Computed values

Crystal; Space group; Theory; Result
ZnInGaSe3S; P1; r2SCAN+rVV10; "hole mass (at 16° from [1−1−1]) 0.56 m_e; hole mass (at 15° from [1−11]) 0.86 m_e; hole mass (at 17° from [11−1]) 2.2 m_e"
C16H19ClO2S; P-1; r2SCAN+rVV10; "hole mass (at 7° from c) 6.6 m_e; hole mass (at 10° from the normal to the ac plane) 13 m_e; hole mass (at 5° from the normal to the bc plane) 28 m_e"
Cu12Mo3O16(SO4)5; Pm; r2SCAN meta-GGA; hole mass (along b) 1.2 m_e
K2NaTlBr4; P2/m; r2SCAN+rVV10; "hole mass (at 5° from the normal to the ab plane) 0.86 m_e; hole mass (along b) 3.3 m_e; hole mass (at 5° from a) 4.2 m_e"
TlCr3V2S8; Cm; r2SCAN meta-GGA; "hole mass (along b) 1.6 m_e; hole mass (at 4° from the normal to the bc plane) 1.8 m_e; hole mass (at 4° from c) 4.5 m_e"
Ag2IrF6; P42/mnm; r2SCAN meta-GGA; "hole mass (in the ab plane) 13 m_e; hole mass (along c) 1.9 m_e"
magnesium orthovanadate (Mg3V2O8); R-3m; r2SCAN meta-GGA; "hole mass (in the ab plane) 6.8 m_e; hole mass (along c) 1.6 m_e"
Na17Al5O16; Cm; r2SCAN meta-GGA; "hole mass (normal to the bc plane) 4.7 m_e; hole mass (along c) 19 m_e"
Na2TbScSe4; P2/m; r2SCAN meta-GGA; "hole mass (along a) 0.47 m_e; hole mass (along b) 0.50 m_e; hole mass (normal to the ab plane) 4.0 m_e"
Sr7Mn7O20; P2/m; r2SCAN+U; "hole mass (along b) 0.94 m_e; hole mass (at 17° from the normal to the bc plane) 1.6 m_e; hole mass (at 17° from c) 25 m_e"
FrPaF6; R-3; r2SCAN meta-GGA; "hole mass (in the ab plane) 2.5 m_e; hole mass (along c) 6.4 m_e"
rutile-type calcium bromide; -; r2SCAN+rVV10; "hole mass (in the ab plane) 1.6 m_e; hole mass (along c) 2.1 m_e"
RbGdMgSe3; Cmcm; r2SCAN+rVV10; "hole mass (along a) 0.98 m_e; hole mass (along b) 2.0 m_e; hole mass (along c) 11 m_e"
RaSrTe2; R-3m; r2SCAN+rVV10; "hole mass (in the ab plane) 0.76 m_e; hole mass (along c) 0.71 m_e"
BaUPO2; Cmcm; r2SCAN meta-GGA; hole mass (along c) 8.1 m_e
Li2SrCrN3; Pbca; r2SCAN meta-GGA; "hole mass (along b) 1.9 m_e; hole mass (along a) 3.5 m_e; hole mass (along c) 8.4 m_e"